Compound, Case, Method, Remark, Result
zinc cluster (n = 3) on a monolayer MoS2 support, without surface reaction, r²SCAN+rVV10, "this method missed its lab check; the heaped form may be barely stable, or a saddle", energy of the heaped or upright form less the flat-lying form 0.69 eV
the reaction CH3NC(CH)N* → CH3NCCH* + N* on Al/Cu-terminated θ-CuAl2(101), -, r²SCAN+rVV10//rev-vdW-DF2, not checked against measurements; the surface itself rearranges, reaction energy (each species adsorbed separately) 0.51 eV